Task: estimate the HSE06@PBE result for bridgmanite (MgSiO3) (Pnma) (under an applied pressure of 2.5 GPa).
Answer: calculated energy gap 8.16 eV
Experimentally, MgSiO3 (enstatite, Pbca) at ambient pressure has a band gap of 8.8 eV (300 K, normal-incidence specular reflectance).

Task: estimate the DFT (r2SCAN) result for zincblende ZnTe.
Answer: calculated energy gap 1.85 eV
As measured, it has a band gap of 2.26 eV (cubic, 300 K).

Q: What does hybrid DFT (HSE06) give for In3AlN4 (P-43m)?
A: The calculated energy gap is 1.47 eV.

Q: What does hybrid DFT (HSE06) give for Ge2SiN4 (Pm) ([010] axis strained by +2%, remaining dimensions unchanged)?
A: The calculated energy gap is 4.44 eV.

Task: estimate the DFT (PBEsol) result for AlSc5N6 (C2/m) (remark: doubtful: the gap is so narrow that the bands may be crossed or inverted).
Answer: calculated energy gap 0.03 eV

Task: estimate the HSE06@PBE result for Zr2SrBaO6 (P4/mmm) ((110) biaxial strain, ε∥ = -2.4%, ε⊥ = 0).
Answer: calculated energy gap 5.06 eV

Task: estimate the HSE06@PBE result for novgorodovaite (CaCH2O3Cl).
Answer: calculated energy gap 5.20 eV

Q: What does vdW-DF-cx give for GaAlSb2 (P3m1)?
A: The calculated energy gap is 0.18 eV.

Task: estimate the GW (G₀W₀@PBE) result for sinoite (Si2N2O).
Answer: calculated energy gap 6.98 eV

Task: estimate the DFT (LDA) result for MoWS3Se (P3m1).
Answer: calculated energy gap 0.67 eV

Q: What does DFT (PBEsol) give for Co9WTa2 (R3m)?
A: The calculated energy gap is 0.00 eV.

Task: estimate the vdW-DF-cx result for GaInAs2 (Cm) (uniaxially strained by -2.4% along [100]) (remark: doubtful: the gap is so narrow that the bands may be crossed or inverted).
Answer: calculated energy gap 0.06 eV
As measured, Ga0.5In0.5As (alloy) has a band gap of 0.8 eV (polycrystal, 100 K, direct, n = 5e16 to 2.5e18 cm-3, photoconductivity).